{"compound": "Li2CaAt4", "space_group": "C2/m", "method": "r2SCAN+rVV10", "electron DOS effective mass [m_e]": 0.42, "conduction band effective density of states N_c at 300 K [cm^-3]": 6.7e+18, "ΔE to next CB [eV]": 0.22, "hole eff. mass [m_e]": 1.3, "hole density-of-states effective mass [m_e]": 1.5, "VB effective density of states at 300 K [cm^-3]": 4.8e+19}